WCl6 adsorbed on Ru(0001), with a quarter layer of O in hcp hollows (2×2), coverage 0.99 per nm², reacted: split into WCl4 (on O and Ru) and 2 × Cl (on Ru), 2 W-Cl bonds opened by r²SCAN+rVV10 -> adsorbate Bader charge (all original atoms) -0.81 e, ΔΦ_ads 0.32 eV
Ir(111) with adsorbed B2H6 and no other surface species or termination layer, coverage 0.98 per nm², reacted: split into B2H3 (on Ir) and 3 × H (on Ir), 4 B-H bonds opened by r²SCAN+rVV10 -> adsorbate Bader charge (all original atoms) 0.08 e, ΔΦ_ads -0.38 eV
WF6 on clean β-Si3N4(0001), coverage 0.67 per nm², reacted: split into WF4 (on N and Si) and 2 × F (on Si), 2 W-F bonds opened by r²SCAN+rVV10 (remark: the surface is metastable, as it has a lower form) -> adsorbate Bader charge (all original atoms) -1.29 e, shift in the local vacuum level above the surface upon adsorption -0.35 eV
SiH3Cl adsorbed on bare Rh(111), coverage 1.01 per nm², reacted: split into SiCl (on Rh) and 3 × H (on Rh), 3 Si-H bonds opened by r²SCAN+rVV10 -> adsorbate Bader charge (all original atoms) 0.49 e, ΔΦ_ads 0.00 eV
InMe3 adsorbed on bare Ge(100), with buckled dimers (p(2×2)), coverage 0.78 per nm², reacted: split into InC2H6 (on Ge) and CH3 (on Ge), 1 In-C bond opened by r²SCAN+rVV10 -> adsorbate Bader charge (all original atoms) -0.05 e, shift in the local vacuum level above the surface upon adsorption -0.49 eV
HCl adsorbed at the bare (100) facet of MgO, coverage 0.71 per nm², reacted: split into Cl (on Mg) and H (on O), 1 Cl-H bond opened by r²SCAN+rVV10 -> adsorbate Bader charge (all original atoms) -0.25 e, shift in the local vacuum level above the surface upon adsorption 0.89 eV
ClF3 adsorbed at the bare (10-10) facet of AlN, coverage 1.08 per nm², reacted: split into Cl (on N) and 3 × F (on Al), 3 Cl-F bonds opened by r²SCAN+rVV10 -> adsorbate Bader charge (all original atoms) -2.75 e, shift in the local vacuum level above the surface upon adsorption 1.68 eV, adsorbate spin magnetic moment from Hirshfeld partitioning (absolute value) 0.02 μB
trisilylamine adsorbed on bare RuAl(110), coverage 1.00 per nm², reacted: split into Si3NH4 (on Al and Ru) and 5 × H (on Ru), 5 Si-H bonds opened by r²SCAN+rVV10 -> adsorbate Bader charge (all original atoms) -1.75 e, ΔΦ_ads 0.30 eV
InMe3 adsorbed on fluorinated rutile SnO2(110), with 4.7 terminal F and 4.7 bridging F per nm², coverage 0.78 per nm², reacted: split into InC2H6 (on F) and CH3 (on F), 1 In-C bond opened by r²SCAN+rVV10 (remark: electrons probably enter the slab's conduction band, so it's sensitive to the cell and method) -> adsorbate Bader charge (all original atoms) 1.57 e, shift in the local vacuum level above the surface upon adsorption -3.19 eV
Ti(0001) with adsorbed H2O2 and no other surface species or termination layer, coverage 0.84 per nm², reacted: split into 2 × OH (on Ti), 1 O-O bond opened by r²SCAN+rVV10 (remark: the slab's magnetism is unchecked; the slab's magnetism is probably much exaggerated; some Bader basins are ill defined) -> adsorbate Bader charge (all original atoms) -1.52 e
Ta(110) with adsorbed SiH4 and no other surface species or termination layer, coverage 0.81 per nm², reacted: split into SiH (on Ta) and 3 × H (on Ta), 3 Si-H bonds opened by r²SCAN+rVV10 -> adsorbate Bader charge (all original atoms) -2.42 e, ΔΦ_ads -0.09 eV
Cu(111) with adsorbed ClF and no other surface species or termination layer, coverage 1.14 per nm², reacted: split into F (on Cu) and Cl (on Cu), 1 Cl-F bond opened by r²SCAN+rVV10 -> adsorbate Bader charge (all original atoms) -1.25 e, ΔΦ_ads 0.24 eV